DFT results

Calculations on TaNiP in Pnma with r²SCAN yield a states at Fermi level with spin-orbit coupling of 0.12 per eV per atom and a cohesive energy with spin-orbit coupling of 5.96 eV/atom.